Compound; Symmetry; Functional; Result
CuBaF4; #36; HSE06; calculated energy band gap 4.44 eV
Sr2La2MgRuO8; P-1; r2SCAN; "d ln M/d ln V 0.45; bulk modulus B 132 GPa"